At the r2SCAN level, a Ga atom (bonded to 4 O; 3.97 Å from the defect) at an O vacancy holding two H (charge 0; as two H on metals; the missing O was bonded to 4 Ga; nearest metals Ga at 1.8 Å, Ga at 2.1 Å, Ga at 2.2 Å, Ga at 2.3 Å and Ga at 3.2 Å) in non-crystalline Ga2O3 (remark: not checked against measurements; a learned potential made the glass; with the core hole its sign may differ) shows an initial-state Ga 1s binding-energy shift (relative to its element's mean in the defect-free film) of -0.33 eV and an initial-state Ga 1s binding-energy shift (relative to the same atom without the defect) of 0.11 eV.
At the LDA on r²SCAN+rVV10 geometries level, a wurtzite Al0.67Sc0.33N(0001) thin-film capacitor with its top and bottom Al(111) electrodes shorted together (8 cation planes thick, ordered alloy with zigzag chains of the rarer cation, fcc Al strained to fit the film, abrupt single-domain model, with 1/3 O added for each outermost cation at its top interface) (remark: not checked against measurements; an electrode reconstructed; such voltages were far off in lab checks, mostly with the wrong sign) shows a built-in voltage (top electron barrier minus bottom, at zero displacement field) of 0.36 V.
At the rev-vdW-DF2//r²SCAN+rVV10 level, the reaction [C4H9S]* + WCl5 → Cl* + [C4H9S]WCl4 at a full inhibitor layer of butanethiol (bound by BuSH → C4H9S* + ½ H2; 5.6 per nm²) on clean TiN(100) (A = 1.78 nm² per cell) (remark: not checked against measurements; from a constrained structure, not a true saddle; other bonds change too; the reference layer relaxed to a lower form; the top may be a constrained point on the way into the layer) shows a transition-state energy (relative to the separated reactants) of 2.32 eV.
According to rev-vdW-DF2, an adatom of S on free-standing monolayer 1T-SnS2 (remark: not checked against measurements) has a formation energy when neutral (from α-S) of 0.74 eV, a formation energy when neutral (Sn-rich) of 1.30 eV and a formation energy when neutral (S-rich) of 0.74 eV.
According to r2SCAN, Ge diffusion along the Σ5(310)[001] STGB in fcc Au (remark: this method missed its lab check) has a migration barrier of the pair of substitutional Ge and a vacancy on Au sites (along [001]) of 0.40 eV and a migration barrier of the pair of substitutional Ge and a vacancy on Au sites (along [1-30]) of 0.40 eV.
According to ωB97M-V//ωB97X-D3(BJ), gaseous ScHEt2 (name: diethylhydridoscandium) has a change in the cation's energy on relaxing from the neutral's geometry of -0.83 eV.
According to r2SCAN, the recoil ejection of SiH from the surface of H/Si(110) with one H atop every surface Si atom (kick 50° from the outward normal at a random open azimuth to the group SiH as a whole, which has 3 Si-Si bonds to the surface and whose Si lies 1.22 Å below the highest atom, 1.25 nm² cell at 0 K) (remark: this method missed its lab check on differences between elements' cohesive energies) has a frozen-atom removal energy (to take neutral SiH far away with every atom frozen) of 7.30 eV.
At the rev-vdW-DF2 level, SiI2 on Si-terminated tetragonal MoSi2(112) (remark: a pose with a barely broken bond is lower; some starts fell apart, so it may be short-lived) shows a zero-point energy change on adsorption of 0.04 eV, a net Bader charge on the adsorbate of -0.23 e, a work function change on adsorption (one adsorbate per 1.24 nm²) of 0.32 eV and a highest harmonic wavenumber of the adsorbate of 376 cm-1.